DFT results

* YZrN₂ (yttrium zirconium nitride) (P4/mmm, #123), In-for-Y substitution, 1 in 8: r²SCAN mean density of states in a window of roughly ±0.4 eV centred on EF 0.217 states/eV per atom
* Sn₂Si₃ (tin silicide) (I4̄m2, #119): HSE06 computed largest Eg near the Fermi energy 0.554 eV, computed electronic gap between occupied and empty levels 0.554 eV
* Y₂ScGa₆ intermetallic (P6/mmm, #191), (101̄0) facet, 12.7 Å film: r²SCAN mean density of states in a window of roughly ±0.2 eV centred on EF 0.473 states/eV per atom
* TiIrO₄ (titanium iridium oxide) (Pmn2₁, #31): HISS (remark: doubtful: the average over energy may be far from the value at the Fermi level itself, and can even change the other way) mean density of states in a window of roughly ±0.4 eV centred on EF 0.229 states/eV per atom
* Sr3GeO (Pnma), (001) surface, 3.5 Å film: PBEsol (remark: doubtful: the gap is so narrow that the bands may be crossed or inverted) computed band gap Eg 0.03 eV
* L12 Co₃V, W-for-vanadium substitution, 1 in 8: optB88-vdW (remark: doubtful: it includes the strain energy of another functional's geometry) energy of substitution 0.50 eV
* TaPt₃Se₈ (tantalum platinum selenide) (P3̄m1, #164), Cl-for-Se substitution (site 2 of 4), 1 in 24: HSE06+D3(BJ) (remark: doubtful: it includes the strain energy of another functional's geometry) energy of substitution 0.67 eV
* Ni3Ti-type Pt₃Ti: HISS mean density of states in a window of roughly ±0.4 eV centred on EF 0.224 states/eV per atom
* YWB₄ (yttrium tungsten boride) (Pbam, #55), (0 1 0) facet, 11.6 Å film: PBEsol E_vac − EF 4.40 eV
* InSn₂Se₄ (indium tin selenide) (I4̄2d, #122): r²SCAN mean density of states in a window of roughly ±0.4 eV centred on EF 0.280 states/eV per atom
* Hf₄Se (hafnium selenide), thin (100)-oriented layer, about 8 Å thick, with Zr for the outermost Hf: PBEsol E_vac − EF 3.27 eV
* Y₃Ru₂Zn intermetallic (P4/mmm, #123), (1 1 0) facet, 7.2 Å film: r²SCAN surface energy γ 1.49 J m-2
* SrLaCu₂As₂ (strontium lanthanum copper arsenide) (P3̄m1, #164), neutral Sr-on-La antisite, 24-atom cell, from the pure elements: HSE06 (remark: doubtful: it includes the strain energy of another functional's geometry) formation energy E_f 0.76 eV
* Ca₆NiAs₂ (calcium nickel arsenide) (P6̄2m, #189): r²SCAN formation enthalpy -0.72 eV atom⁻¹
* BaPd2Al9 (P6/mmm), Pt substituting for Pd, 1 in 4: OFR2 (remark: doubtful: it includes the strain energy of another functional's geometry) energy of substitution -0.67 eV
* MgLa₂Zn₃Al₄ intermetallic (P4̄m2, #115), neutral Al monovacancy (site 3 of 3), 30-atom cell: r²SCAN+D3(BJ) mean density of states in a window of roughly ±0.4 eV centred on EF 0.396 states/eV per atom
* CaMn2NP, (100) film, about 7 Å thick (on the ordered crystal's own axes), with Zn for the outermost Mn: HSE06 computed band gap Eg 0.00 eV
* UFe₈Al₄ intermetallic (C2/m, #12): OFR2 (remark: doubtful) mean density of states in a window of roughly ±0.4 eV centred on EF 0.949 states/eV per atom, spin polarisation in the vicinity of the Fermi level -21.22 %, maximum atom-resolved spin moment 2.064 μ_B
* La₂Ir₂RuNi intermetallic (C2/m, #12): PBEsol atomic volume 17.8 Å^3/atom
* MgV₂O₄ (magnesium vanadium oxide) (I4₁/amd, #141), Cd-for-vanadium substitution, 1 in 8: r²SCAN (remark: doubtful: the smearing may have much effect on the result) total spin magnetic moment of the cell 1.149 μ_B
* Zr₄NbZn₃ intermetallic (P4/mmm, #123): SevenNet-0 (machine-learned potential) (remark: doubtful: it relaxed to a cell whose proportions differ from the given one's by over 8%) formation enthalpy -0.15 eV atom⁻¹
* TiTaMo₂ intermetallic (P4mm, #99): EAM (force field) (remark: without LO-TO splitting) top zone-centre optical mode 258 cm⁻¹
* FeB-type lanthanum monosilicide, (0 0 1) facet, 12.0 Å film: r²SCAN mean density of states in a window of roughly ±0.2 eV centred on EF 0.826 states/eV per atom
* Ti₃Mo₂Al intermetallic (P4/mmm, #123), neutral Al-on-Mo antisite, 24-atom cell, from the pure elements: HSE06 (remark: doubtful: it includes the strain energy of another functional's geometry) formation energy E_f -1.37 eV
* ZnIr₂Sn₂ intermetallic (P3̄m1, #164), (0001) facet, 11.0 Å film: PBEsol surface energy γ 0.79 J m-2
* HgMnF₆ (mercury manganese fluoride) (R3̄, #148), neutral H interstitial defect, 32-atom cell: MS-PBEl total spin magnetic moment of the cell 13 μ_B, maximum atom-resolved spin moment 3.664 μ_B
* Mg6In2N (Fm-3m): HSEsol mean density of states in a window of roughly ±0.2 eV centred on EF 0.396 states/eV per atom
* Cu₂O₃Si (Cmc2₁, #36), Ga-for-Si substitution, 1 in 6: MACE-MPA-0 (machine-learned potential) energy of substitution 2.71 eV
* EuHg intermetallic (Pm3̄m, #221), (1 1 0) facet, 8.1 Å film: HISS net magnetic moment μ 3.62 μB per atom
* TiTaW₂ intermetallic (Imm2, #44): LDA mean density of states in a window of roughly ±0.2 eV centred on EF 0.926 states/eV per atom, Fermi-surface average of vF 4.162 10⁵ m/s
* SrV₃O₈ (strontium vanadium oxide) (C2/m, #12): rev-vdW-DF2+SOC net magnetic moment μ 0.08 μB per atom
* V₈Mo intermetallic (I4/mmm, #139), (1 0 0) facet, 13.4 Å film: r²SCAN E_vac − EF 3.73 eV